Computed values

Task: estimate the r2SCAN molecular dynamics result for the recoil ejection of MoBr from the surface of initially clean Mo(110) with 3.6 Br atoms added per nm² (kick along the outward normal to the group MoBr as a whole with ligands that it shared with its neighbours, which has 10 Mo-Mo and 2 Br-Mo bonds to the surface and whose Mo lies 2.07 Å below the highest atom, 0.84 nm² cell at 0 K) (remark: not checked against measurements).
Answer: outward kinetic energy left to the MoBr once it has escaped (estimated after a recoil of 9.744 eV) 0.08 eV, outward kinetic energy left to the MoBr once it has escaped (estimated after a recoil of 10.28 eV) 0.58 eV and outward kinetic energy left to the MoBr once it has escaped (estimated after a recoil of 11.98 eV) 2.40 eV